Calculated properties

DFT (r2SCAN) gives MnP-type NiSi with Ru substituted on Ni sites at the (101) twin boundary (most stable site, solute coverage of 1 atom per 1.01 nm²) a solute-to-nearest-Si distance for the Ru solute of 2.31 Å, a solute-to-nearest-Ni distance for the Ru solute of 2.65 Å, an atoms-in-molecules (AIM) charge of the Ru solute atom of -1.15 e and a volume of the Voronoi polyhedron around the Ru solute of 12.4 Å3.
DD-r2SCAN gives mercury on the tin site in rutile tin(IV) oxide (net magnetization 1 μB (q = -1), 0 μB (q = -2)) (remark: such values missed their lab check) a Franck–Condon shift d<sub>FC</sub> in charge state -1, from the geometry of charge state -2 of 0.80 eV, a Huang–Rhys S of the final charge state -1 after a vertical transition at the geometry of charge state -2 of 16, a ħω_eff, charge state q = -1, along the -1/-2 configuration coordinate of 42 meV, a Franck–Condon shift d<sub>FC</sub> in charge state -2, from the geometry of charge state -1 of 0.91 eV, a Huang–Rhys S of the final charge state -2 after a vertical transition at the geometry of charge state -1 of 18 and a ħω_eff, charge state q = -2, along the -1/-2 configuration coordinate of 42 meV.
DLPNO-CCSD(T)/CBS//B3LYP-D4 plus ωB97M-V/SMD solvation predicts that the aqueous cleavage of the Si-N bond of Si(OH)3-NHSiH3 (a cluster model of silicon nitride) by OH⁻ (no further explicit waters, etchant at 1 mol/L, associative path) (remark: this method missed its lab check; with so few waters the separated reactants lie too high, so the etchant seems too reactive) has a ΔG(separated reactants → reactant complex) at 25 °C of -52.3 kJ/mol, a Gibbs free energy of the first transition state (Si-O bond formation) relative to the separated reactants at 25 °C of 7.2 kJ/mol, a relative Gibbs energy of the intermediate adduct (25 °C, separated reactants taken as zero) of -35.6 kJ/mol, a Gibbs free energy of TS2 (Si–N bond cleavage with H transfer) relative to the separated reactants at 25 °C of 18.8 kJ/mol and a G(product complex) − G(separated reactants) at 25 °C of -61.8 kJ/mol.
r2SCAN on r2SCAN+rVV10 geometries gives adsorbed atomic N on a-SiO<sub>2</sub> with OH coverage of 4.1 nm⁻² (adsorbed at an areal density of 0.69/nm²) (remark: one small patch, and a learned potential made the glass; the surface is metastable, as it has a lower form; a bond of the surface opens) an adsorption-induced vacuum level shift ΔE<sub>vac</sub> (relative to the surface without adsorbate) of -0.12 eV.
DFT-PBEsol gives perovskite-phase BaZrO<sub>3</sub> with Zn occupying 1 of the Ba sites in 8 formula units (σ = 0, P1, pseudocubic a ≤ b ≤ c, monodomain, 0 K, clamped (fixed-strain) response) (remark: the same calculation in r2SCAN+rVV10 missed its lab check; the cell is polar, so this may be a frozen ferroelectric's response) an average static dielectric constant of 38.2, an ε<sub>s</sub> along a of 38.9, a total (electronic + ionic) dielectric constant along b of 38.9 and a static k value in the c direction of 36.9.
G0W0@r2SCAN + r2SCAN relaxation energies predicts that gold on the magnesium site in rutile magnesium difluoride (P4<sub>2</sub>/mnm) (remark: spin-orbit coupling matters here, and is left out; less sure for a partly filled d or f shell; an unsure finite-size correction; the host's gap may be too narrow; not converged with the cell's size; not checked against measurements) has a transition level ε(3−/1−) measured from the VBM of 10.12 eV.
r2SCAN+rVV10 predicts that one Ne atom in GeS<sub>2</sub> glass (most favorable site in one cell, center to nearest glass atom 3.13 Å before insertion, shortest contact after insertion 3.15 Å for Ne–S, no thermal motion) (remark: a learned potential made the glass) has a highest harmonic frequency from the guest-only partial Hessian of 80 cm^-1, a 2nd highest guest harmonic frequency in the frozen-host approximation of 60 cm^-1 and a 3rd highest harmonic normal-mode frequency of the gas species with the glass network fixed of 50 cm^-1.
DD-PBE0 on HSE06 geometries predicts that titanium on the magnesium site complexed with scandium on the magnesium site in periclase (magnesium monoxide) (charge +1, spin 1, about C2v symmetry, nucleus: O with 1 Sc at 2.10 Å and 5 Mg at 2.13 to 2.14 Å, 3.6 Å from the atom with the most spin, mean of 2 alike) has an isotropic hyperfine parameter a for ¹⁷O of 0.10 MHz, an anisotropic ¹⁷O hyperfine coupling constant b (A∥ = a + 2b) of -0.30 MHz, an electric quadrupole interaction constant eQV_zz/h of O-17 of 0.41 MHz and a local spin population from Voronoi analysis of 0.003 electrons.
HSE06-D3(BJ)//r2SCAN+rVV10 predicts that the reaction O-H* + TiBr4 → O-TiBr3* + HBr (first ligand exchange) on hydroxylated α-Al<sub>2</sub>O<sub>3</sub>(0001) with 15.3 bridging OH per nm² (slab area 1.37 nm² per cell) (remark: r2SCAN+rVV10 missed its lab check on barriers) has an energy barrier relative to the adsorbed reactants of 1.04 eV, an E(TS) − E(separated reactants) of -0.58 eV, a reverse barrier (from the adsorbed state) of 1.37 eV and an overall barrier for reaction and desorption, taken as the largest uphill energy difference from any earlier to any later state of 1.04 eV.
LAK on r2SCAN geometries predicts that a Zn atom (bonded to 4 O; 3.00 Å from the defect) at an O vacancy holding one H (charge +1; as H on metal; the missing O was bonded to 2 Ga and 1 Zn; nearest metals Ga at 1.7 Å, Zn at 3.0 Å, Ga at 3.0 Å, Ga at 3.2 Å and Ga at 3.5 Å) in gallium zinc oxide (amorphous, 2 Ga per 1 Zn) (remark: such values missed their lab check; a learned potential made the glass; includes a lasting rearrangement of the glass) has a ⁶⁷Zn quadrupolar coupling constant C_Q of 32.2 MHz.
r2SCAN on HSE06 geometries gives tin at a substitutional site complexed with platinum at a substitutional site in elemental silicon-I (charge +1, spin 1/2, about Cs symmetry, nucleus: Si with 4 Si at 2.35 to 2.36 Å, 3.77 Å from the atom with the most spin) a local spin population from Voronoi analysis of 0.019 electrons.
ωB97M-V/SMD//B3LYP-D4 gives the transition state in the aqueous oxidation of the Si-H bond of Si(CH3)3-H (a cluster model of hydrogen-rich SiC or SiCO) by peracetic acid (3 further explicit waters, etchant at 1 mol/L, one-step oxidation; at this point: Si-O forms, H-O forms, Si-H breaks, O-O breaks and 2 H transfers) (remark: probably too high, as this functional overestimates saddles with a long O-O bond) a Wiberg bond order (WBO) of the silicon–hydrogen bond to the leaving group of 0.62, an intrinsic atomic orbital partial charge on the central silicon atom of 1.30 e, an IAO partial charge of the leaving hydrogen atom of -0.08 e and a Wiberg bond index (WBI) for the incipient Si–O bond of 0.09.
r2SCAN+rVV10 on rev-vdW-DF2 geometries predicts that an ordered monolayer of the carboxylic acid C11H5F17O2 (R-COOH → RCOO* + ½ H2, R = 1H,1H,2H,2H-perfluorodecyl) on (111) face of bare nickel (remark: this kind of calculation missed its lab check) has an energetically most favorable coverage on a per-molecule basis (out of 2.4, 2.75 and 3.21) of 3.21 molecules/nm².
r2SCAN+rVV10//rev-vdW-DF2 gives the reaction AlH(N(CH3)3)* → Al(N(CH3)3)* + H* on Al/Cu-terminated η2-CuAl(001) (axes b < c < a) (remark: this method puts whole depositions too far uphill) a reaction energy with each species adsorbed separately of 0.34 eV.
DFT (r2SCAN) gives cleavage along the (10-10) plane of hexagonal hafnium diboride (P6/mmm) (structure type: AlB<sub>2</sub>, bulk layer spacing at the cut: 0.91 Å, terminations of the two faces: Hf/B) (remark: r2SCAN probably overstates the clean faces' magnetism) a cleavage stress σ at an opening of 1.05 Å (unrelaxed) of 44.1 GPa, a cleavage stress σ at an opening of 1.4 Å (unrelaxed) of 28.6 GPa, a cleavage stress σ at an opening of 1.9 Å (unrelaxed) of 19.3 GPa, a cleavage stress σ at an opening of 2.6 Å (unrelaxed) of 11.9 GPa and a cleavage stress σ at an opening of 3.6 Å (unrelaxed) of 4.68 GPa.
HSE06 (partly with r2SCAN force constants) + T-matrix predicts that bismuth on the aluminum site in wurtzite aluminium nitride (net charge +2 e) (remark: not checked against measurements; the defect's scattering is probably a little low; a charged defect's resonance can depend on the cell's size; from a small supercell, whose images affect the defect strongly) has a lowest-lying phonon scattering resonance frequency, phase-shift derived, sharp or broad of 3.1 THz.
LAK on r2SCAN geometries predicts that a Zn atom (bonded to 4 O; 3.42 Å from the defect) at interstitial H (charge -1; as H on metal; nearest metals Zn at 1.6 Å, In at 2.0 Å, Zn at 2.4 Å, Zn at 2.7 Å and Zn at 3.1 Å) in indium zinc oxide (amorphous, 1 In per 1 Zn) (remark: such values missed their lab check; a learned potential made the glass; usually not the lowest form at this charge; includes a lasting rearrangement of the glass; the sign means little, as η is near 1) has a ⁶⁷Zn quadrupolar coupling constant C_Q of -14.5 MHz.
DFT (LDA) predicts that GaN in the flat-layer P6_3/mmc-type hexagonal structure (planarity imposed), with Ca on 33.3% and Nb on 16.7% of cation sites (relaxed lattice parameters and positions (zero stress), one Ga<sub>24</sub>Ca<sub>16</sub>Nb<sub>8</sub>N<sub>48</sub> SQS, no configurational averaging) (remark: not checked against measurements) has an a-axis lattice constant of 3.641 Å and a c-axis lattice parameter of 4.455 Å.
optB88-vdW//rev-vdW-DF2 predicts that Ru(C<sub>2</sub>H<sub>5</sub>)Cl<sub>3</sub>(ads) → Ru(C<sub>2</sub>H<sub>4</sub>)Cl<sub>3</sub>(ads) + H(ads) on RuAl(110) with mixed Al/Ru termination (remark: this method puts whole depositions too far uphill) has a reaction energy with each species adsorbed separately of -0.18 eV.
hybrid DFT (HSE06) gives nitrogen on the oxygen site complexed with chlorine on the oxygen site in β-gallia (charge +1, spin 1/2, on the O site with 3 Ga at a mean 1.91 Å and the O site with 3 Ga at a mean 1.87 Å, about C1 symmetry, nucleus: N with 3 Ga at 1.89 to 1.93 Å, part of the defect and with the most spin) a p-projected spin magnetization within the atom's PAW sphere of 0.576 electrons.
HSE06 on r2SCAN geometries predicts that a Zn atom (bonded to 4 O; 3.96 Å from the defect) at an O vacancy holding one H (charge +1; as H on metal; the missing O was bonded to 1 Ga and 2 Zn; nearest metals Zn at 1.7 Å, Zn at 1.9 Å, Ga at 2.4 Å, Zn at 2.8 Å and Zn at 2.8 Å) in gallium zinc oxide (amorphous, 1 Ga per 5 Zn) (remark: such values missed their lab check; a learned potential made the glass) has a ⁶⁷Zn quadrupolar coupling constant C_Q of 24.3 MHz.
hybrid DFT (HSE06) gives indium on the hafnium site in o-hafnium dioxide (Pca2<sub>1</sub>) (net magnetization 1 μB (q = 0), 0 μB (q = -1)) (remark: the same atoms are lower as another defect; the host itself traps this carrier about as well) a transition level ε(1−/0) measured from the VBM of 0.62 eV and a transition level ε(1−/0) measured down from the CBM of 5.47 eV.
DFT (r2SCAN) predicts that a Zn atom (bonded to 4 O; 3.63 Å from the defect) at an O vacancy (charge 0; the missing O was bonded to 4 Zn; nearest metals Zn at 1.6 Å, Zn at 1.8 Å, Zn at 1.8 Å, Zn at 2.9 Å and Zn at 3.1 Å) in a-In–Ga–Zn–O with cation ratio In:Ga:Zn = 1:3:6 (remark: such values missed their lab check; a learned potential made the glass) has a ⁶⁷Zn quadrupolar coupling constant C_Q of -27.8 MHz and an electric-field-gradient (EFG) asymmetry η of 0.53.
optB88-vdW on rev-vdW-DF2 geometries predicts that an ordered monolayer of the thiol C8H18S (R-SH → RS* + H*, R = octyl, H* on a surface anion) on bare hexagonal La2O3(0001) (2.99 molecules per nm², 2 per cell) (remark: this kind of calculation missed its lab check; such changes were mostly too negative; includes a rearrangement of the surface) has a work function shift ΔΦ on coating (vacuum-level step, excluding band bending) of -0.39 eV.